Simulation summary

the V-Cr-Pt compound VCr2Pt8 [Immm] was studied in r2SCAN, where its volume equals 15.4 Å³/atom.